Sb on Ti's site in amorphous Ti42Si8N50 (mean over sites) was studied in RPBE on r2SCAN geometries (remark: not checked against measurements; a learned potential made the glass; some hops differ from the host atom's; other atoms move most in some hops; sites were chosen for an easy hop of the host's atom), where its vacancy-assisted diffusion activation energy measured from the Ti self-diffusion value (difference of migration barriers, less the binding to the vacancy) equals -0.51 eV.